Simulation summary

The band of the Mo-N stretch of N bonded to two C and Mo (3 modes per cell) at the reacting site before the step O-Mo(NMe2)3* → O-MoH(NMe2)2* + MeN=CH2 (earlier: Mo(NMe2)4 binds at O-H and loses NMe2 as HNMe2) on Q³ α-cristobalite SiO<sub>2</sub>(101) surface (4.9 SiOH nm⁻²) (1.6 nm² surface cell) was studied in PBEsol, where its average length of the bonds undergoing the stretching vibration equals 1.936 Å.